Calculated properties

CsRbFeCl4 in P-1, #2 by HSE06 hybrid DFT => calculated direct gap Eg^dir 3.65 eV
AgRhF5 in C2/c, #15 by HSE06 hybrid DFT => calculated E_gap 0.42 eV